DFT results

According to ωB97X-D3(BJ), the transition state of the gas-phase abstraction Rh(Me-amd)(CO)2 + Cl → Rh(CH3NC(CH3)NCH2)(CO)2 + HCl (doublet path; Me-amd: N,N'-dimethylacetamidinate) has an imaginary-mode wavenumber (magnitude) of 383 cm⁻¹, an additional inter-reactant Rh–Cl bond distance of 3.14 Å, a Mayer bond order of the additional Rh–Cl bond between the two reactants of 0.22, a total Hirshfeld charge of the reactant 1 fragment of 0.41 e and an integrated spin density on the atoms of reactant 1 of 0.78.